Calculated properties

Q: What does MACE-MPA-0 (machine-learned potential) give for MoSi3C4 (P3m1) (remark: without LO-TO splitting)?
A: The highest zone-center phonon is 809 cm⁻¹.

Q: What does PBE+D3(BJ) give for Cd substituting for Cu in CuSnO2 (P4mm) (1 in 8) (remark: doubtful)?
A: The density of states within about 0.4 eV of the Fermi level is 0.358 states/eV per atom.